First-principles data

Within MS-B86bl, orthorhombic Ta₄Ga₃Al (Pmm2, orthorhombic) is found to have a mean density of states in a window of roughly ±0.2 eV centred on EF of 0.229 states/eV per atom.
Within mBJ, PbGeTeO6 (P-6c2) is found to have a hole conductivity effective mass (directional harmonic mean) of 0.767 m0.
Within WC, monoclinic Cu₄CoSi₂S₇ (C2, monoclinic) (remark: not the ground state) is found to have a maximum spin magnetic moment on a single atom of 2.216 μB.
Within DFT-PBEsol, trigonal CsKPb₂As₂ (P3m1, trigonal) is found to have a hole conductivity effective mass (directional harmonic mean) of 0.388 m0, a Hill-averaged shear modulus GH of 12.77 GPa, an aggregate Young's modulus Y (VRH) of 32.30 GPa, an elastic tensor component C11 of 43.29 GPa and an elastic tensor component C12 of 16.88 GPa.
Within HSE12, tetragonal PuNTe (P4/nmm, tetragonal) ((001) in-plane biaxial strain of +1%) is found to have a magnetization M of 1.2 μ_B/atom.
Within rev-vdW-DF2, AlHBrI (P-3m1) is found to have a V/N of 20 Å^3/atom.
rhombohedral PbBi₂HfO₆ (R3, rhombohedral) was studied in DFT-HSE06, where its V/N equals 16 Å^3/atom.
tetragonal ZrGe₅N₈ (I-4, tetragonal) was studied in DFT-PBEsol, where its V/N equals 12 Å^3/atom.